DFT results

Task: estimate the DFT (r2SCAN) result for ReMoO6 (#11).
Answer: density of states within about 0.4 eV of the Fermi level 0.172 states/eV per atom